Q: What does ωB97M-V/SMD//B3LYP-D4 give for the first transition state in the aqueous cleavage of the Si-O bond of Si(C2H5)(OH)2-OSiH3 (a cluster model of a low-k film or a silane's monolayer) by F⁻ (3 further explicit waters, etchant at 1 mol/L, associative path; at this point: Si-F forms)?
A: The Wiberg bond order (WBO) of the silicon–oxygen bond to the leaving group is 0.64, the IAO charge on the central Si atom is 1.80 e, the IAO charge q(O) of the leaving atom is -1.03 e and the Wiberg bond index (WBI) for the incipient Si–F bond is 0.20.

Task: estimate the r²SCAN on r²SCAN+rVV10 geometries result for a surface Si atom (bonded to 3 Si, and to C of the adsorbate; 0.5 Å below the adsorbate-free surface's top heavy atom) beside reacted Mo(CO)6 (split into C5MoO5 (on Si) and CO (on Si)) on Si(100)-p(2×2) (clean, buckled dimers) (adsorbed at a surface density of 0.85 × 10¹⁴ per cm²) (remark: other products may be lower).
Answer: atoms-in-molecules (AIM) charge on Si in the ground state 0.17 e and atoms-in-molecules (AIM) charge on Si with the core vacancy present and its charge counted -0.37 e

Q: What does RPBE//rev-vdW-DF2 give for the fragmentation of adsorbed AlH(CH3)I into AlHI and CH3 adspecies on Al-terminated Al3Ti(110) (remark: this method puts whole depositions too far uphill)?
A: The energy of reaction with all species adsorbed separately is 0.34 eV.

Q: What does r²SCAN+rVV10 on rev-vdW-DF2 geometries give for an ordered monolayer of the thiol C11H24S (R-SH → RS* + ½ H2, R = undecyl) on Cu(111) (clean surface) (4.55 × 10¹⁴ molecules/cm², 1 per cell) (remark: this kind of calculation missed its lab check; without the metal adatoms that real thiolates bind; such changes were mostly too negative)?
A: The work function change upon coating is -1.18 eV.

Q: What does LAK ΔSCF on r²SCAN geometries give for an O atom (of a hydroxyl; neighbours Zn at 2.01 Å (which has 4 O), In at 2.12 Å (5 O); H at 0.971 Å; 0.97 Å from the defect) at interstitial H (charge -1; as a hydroxyl; nearest metals Zn at 2.4 Å, Zn at 2.5 Å, In at 2.7 Å, In at 2.7 Å and In at 3.5 Å) in amorphous InZnO_x (In/Zn = 5/1) (remark: a learned potential made the glass; it may ionize in a larger cell; metals trap two of the electrons, and in HSE06 such forms are almost never as stable as charge +1; includes a lasting rearrangement of the glass; without the cell's charged background, about 0.2 eV higher per unit of positive charge)?
A: The oxygen 1s core-level binding energy minus its mean value in the film without defects is 1.51 eV.

Q: What does LDA on r²SCAN+rVV10 geometries give for an unsupported 12-cation-layer (011) slab cleaved from ferroelectric o-HfO2 (Pca21) (polar axis along c, 3 H2O adsorbed on each surface and 1 H⁺ transferred from the positive to the negative surface per 37 Å² cell) (remark: not checked against measurements)?
A: The surface energy σ (mean of both faces, relative to the crystal and free H2O at 0 K) is -0.51 J/m², the relative energy (references: bulk monoclinic P21/c and free H2O, 0 K) is -50.2 meV per cation, the energy of the parent bulk crystal relative to the bulk monoclinic (P21/c) phase is 48.6 meV per cation and the reaction energy ΔE_rxn for H2O uptake (per cell, bare-film reference, negative if downhill) is -12.787 eV.

Task: estimate the r²SCAN-D4//ωB97X-D3(BJ) result for the gas-phase dissociative ionization e⁻ + MoCl5(NMe3) → MoCl4(NMe3) + Cl⁺ + 2 e⁻ (remark: not checked against measurements).
Answer: thermochemical threshold at 0 K 14.89 eV

Task: estimate the DFT (PBEsol) result for the Σ77 (8-23)[11-2] symmetric tilt grain boundary in CsCl-type RhAl (remark: not checked against measurements).
Answer: excess energy of the grain boundary per unit area 1.635 J/m²

Task: estimate the HSE06 on r²SCAN+rVV10 geometries result for Pca2₁ HfO2 with 6.25% Co on cation sites, compensated by vacancies on 3.12% of O sites (σ = 0, single SQS configuration, Hf30Co2O62) (remark: not checked against measurements).
Answer: calculated band gap (counting any defect levels) 4.28 eV

Task: estimate the harmonic transition-state theory on rev-vdW-DF2 result for WOF3(a) → WF3(a) + O(a) on the Si-terminated (112) face of the tetragonal polymorph of WSi2 (remark: this method missed its lab check on barriers; a much lower path may exist).
Answer: log10(k_1/s⁻¹), forward step, T = 200 °C -2.2, log10(k_1/s⁻¹), forward step, T = 300 °C 0.4 and log10(k_1/s⁻¹), forward step, T = 400 °C 2.2

Task: estimate the DFT (PBEsol) result for polar Pca2₁ HfO2 with cation-site Al and anion-site F fractions of 3.12% and 1.56% respectively (σ = 0, single SQS configuration, Hf31AlO63F) (remark: not checked against measurements).
Answer: cell length a 5.232 Å, lattice constant b 5.007 Å and c lattice parameter 5.039 Å

Q: What does rev-vdW-DF2 give for the reaction CH3CH2CH* → CH3CH2C* + H* on Al-terminated RuAl(100) (remark: this method missed its lab check)?
A: The forward barrier E_a,fwd, referenced to the adsorbed reactant is 1.43 eV.

Q: What does r²SCAN+rVV10 give for the reaction O-H* + Hf(NMe2)4 → O-Hf(NMe2)3* + HNMe2 (Hf(NMe2)4 = tetrakis(dimethylamido)hafnium) at a full inhibitor layer of butylphosphonic acid (bound by BuPO3H2 + OH* → PC4H10O3* + H2O; 3.4 per nm²), less one molecule per cell, on amorphous SiO2 with 4.1 OH per nm² (1.45 nm² cell) (remark: an unconfirmed saddle; one patch of a glass that a learned potential made; the slab has a lower form)?
A: The interatomic distance between the reacting hydrogen and nitrogen atoms at the transition state is 1.03 Å, the interatomic distance between the reacting hafnium and oxygen atoms at the transition state is 3.10 Å, the interatomic distance between the reacting oxygen and hydrogen atoms at the transition state is 1.95 Å and the interatomic distance between the reacting hafnium and nitrogen atoms at the transition state is 2.31 Å.

Task: estimate the scalar-relativistic CCSD(T) result for a free pair of neutral nitrogen and scandium atoms (energies in the center-of-mass system, classical scattering by the repulsive branch of the lowest state identified) (remark: not checked against measurements; less sure, as one determinant describes the pair poorly; the basis may hold a barely bound electron too tightly).
Answer: momentum-transfer cross section at 300 eV 1.17 Å², momentum-transfer cross section at 1000 eV 0.521 Å² and momentum-transfer cross section at 3000 eV 0.207 Å²

Q: What does r²SCAN ΔSCF on r²SCAN+rVV10 geometries give for a surface Ru atom (bonded to 9 Ru, and to C of the adsorbate; level with the adsorbate-free surface's top heavy atom) beside intact adsorbed 3-hexyne on adsorbate-free Ru (0001) facet (adsorbed at a surface density of 0.99 × 10¹⁴ per cm²) (remark: its lab check passed, but had no case like this)?
A: The ruthenium 3d5/2 electron binding energy below the Fermi level after calibration against a single experimental peak is 279.76 eV, the XPS chemical shift of Ru 3d5/2 from the substrate component is -0.23 eV, the initial-state contribution to the Ru 3d5/2 core-level shift relative to the substrate peak is -0.16 eV and the final-state contribution to the Ru 3d5/2 core-level shift relative to the substrate peak is -0.07 eV.

Q: What does CCSD(T)//ωB97X-D3(BJ) give for gaseous BI (name: boron monoiodide)?
A: The VIE is 9.41 eV and the adiabatic IP is 9.26 eV.

Q: What does RPBE on rescaled r²SCAN geometries give for N trapped at a vacancy of Ni in Ni3Si [Pm-3m] (N next to 5 Ni, including the vacancy's formation, N taken from N2 gas, removed Ni referred to the pure element) (remark: not checked against measurements)?
A: The heat of solution without zero-point correction is 2.87 eV and the E_sol incl. r2SCAN ZPE is 2.92 eV.

Task: estimate the RPBE result for the CsCl-type IrAl(110) / 7 atomic planes of Ti-terminated rock-salt TiN(111) / CsCl-type IrAl(110) junction (listed from the bottom up, matched at 6:10:6 surface cells, strained by up to 1.3%, each crystal's close-packed rows turned from the last one's by 19° then 19°) (remark: the same calculation in r2SCAN missed its lab check; an idealized interface).
Answer: work of adhesion between the TiN and the upper IrAl 3.57 J/m²

Q: What does RPBE on rescaled r²SCAN geometries give for a free-standing [111] nanowire (d = 0.75 nm) of RhSi [P2_13, cubic] (28-atom Rh14Si14 repeat unit) (remark: not checked against measurements; partly reconstructed from the ideal cut)?
A: The E − E_bulk per atom at 0 K is 0.748 eV per atom and the energy relative to bulk, normalised to the nominal surface area (T = 0 K) is 1.71 J/m².

Q: What does r²SCAN on r²SCAN+rVV10 geometries give for a surface Mo atom (bonded to 10 Mo, and to C of the adsorbate; 0.1 Å above the adsorbate-free surface's top heavy atom) beside the adsorbed product of the step OMe* → H2C=O* + H* (earlier: OMe is adsorbed alone) on bare Mo(110) (coverage 0.89 per nm²) (remark: the product may have lower forms)?
A: The atoms-in-molecules (AIM) charge on Mo in the ground state is 0.17 e and the atoms-in-molecules (AIM) charge on Mo with the core vacancy present and its charge counted is -0.26 e.

Task: estimate the transition-state theory on r²SCAN+rVV10 result for the reaction [C2H3O2]* + MoO2Cl2 → Cl* + [C2H3O2]MoO2Cl* at a full inhibitor layer of acetic acid (bound by AcOH → C2H3O2* + ½ H2; 5.6 per nm²) on clean TiN(100) (at a gas pressure of 10 Pa, in a 1.78 nm² simulation cell) (remark: not checked against measurements; from a constrained structure, not a true saddle; the adsorbed precursor is ionized, so this holds only at about one per cell; with estimated vibrations).
Answer: k_B T² d ln k/dT for the reaction from the adsorbed state at 400 °C 0.94 eV, log10 of the forward prefactor in s⁻¹ at 400 °C, with the adsorbed state as the initial state 10.5, decadic logarithm of the rate coefficient in s⁻¹ for reaction out of the adsorbed state at 400 °C 3.5 and log10 of the one-way (forward) rate per site in s⁻¹ at 400 °C, with no reverse reaction -3.8

Q: What does HSE06-D3(BJ)//r²SCAN+rVV10 give for the reaction Mo(cht)(CO)3 → Mo(cht)(CO)2* + CO (Mo(cht)(CO)3 = tricarbonyl(cycloheptatriene)molybdenum) on amorphous Al2O3 with 7.2×10¹⁴ OH/cm² (surface cell area 1.11 nm²) (remark: r2SCAN+rVV10 missed its lab check on barriers; one patch of a glass that a learned potential made; the slab has a lower form)?
A: The activation barrier relative to the adsorbed state is 1.47 eV and the apparent activation energy relative to the separated reactants is 0.27 eV.

Q: What does rev-vdW-DF2 give for one Ru atom on a free-standing trigonal-prismatic (1H) NbS2 monolayer missing one S atom from its upper face (where the adatom comes to rest from above, 2D periodic sheet model with 47 atoms)?
A: The E_vac − E_F on the atom's side is 5.93 eV.

Q: What does ωB97M-V//r²SCAN+rVV10 give for RuCp2 adsorbed on bare monoclinic ZrO2(-111) (adsorbed without dissociation, 0.75/nm²) (remark: not checked against measurements)?
A: The E_slab+ads − E_slab − E_ads,free is -1.00 eV.